CsKMgSe2 [P-4m2] (pressurized to 4.5 GPa) was studied in DFT (PBEsol), where its electron band mass equals 0.40 m0.
Within GLLB-SC, SnSiSe2F2 [Pmn21] is found to have an electron band mass of 2.76 m0.